Computed values

DFT-PBEsol predicts that the neutral Bi_Te defect (next to 3 Mn) in a sheet of MnBi2Te4 (28-atom simulation cell, biaxially strained in-plane by +0.8%) (remark: doubtful) has a workfunction of 4.3 eV.

DFT-PBEsol predicts that a slab cut parallel to the (111) plane of lanthanum dihydride (slab thickness of about 10 Å) has a workfunction of 2.7 eV.

DFT-PBE predicts that the (010) vanadium-gallium surface (space group #65) (4.2 Å thick) has a workfunction of 4.5 eV.

DFT-PBE predicts that a slab cut parallel to the (100) plane of MgZn (thickness ≈ 8 Å, indexed as {11-20} in the underlying hexagonal cell) has a workfunction of 3.5 eV.

In experiments on NiO (Fm-3m), the work function is 6.3 eV (photoemission spectroscopy). DFT-PBEsol gives the (110) rock-salt nickelous oxide surface (5.8 Å thick) (remark: not the ground state) a workfunction of 4.8 eV.

DFT-r2SCAN predicts that the (100) MnP-type tungsten monophosphide surface (space group #62) (11.4 Å thick) has a workfunction of 5.0 eV.

DFT-PBE predicts that a slab cut parallel to the (101) plane of NiFe (thickness ~8 Å, Ru replacing the outermost Fe atoms) has a workfunction of 5.2 eV.

AM05 gives the (101) SrCo2As2 surface (space group #139) (11.3 Å thick) a workfunction of 4.1 eV.

DFT-PBEsol predicts that the (11-20) titanium monoaluminide surface (space group #187) (5.7 Å thick) has a workfunction of 3.5 eV.

In experiments on TaSi2 (P6222), the work function is 4.71 eV (298 K). DFT-PBEsol predicts that the (0001) surface of C40 TaSi2 (space group P6222) (11.0 Å film) has a workfunction of 4.3 eV.

WC predicts that the (101) MnFe surface (space group #123) (5.9 Å thick) (remark: doubtful) has a workfunction of 5.0 eV.

DFT-PBEsol predicts that a 2D slab of W2MoReS8 (space group #6) (2L) has a workfunction of 4.1 eV.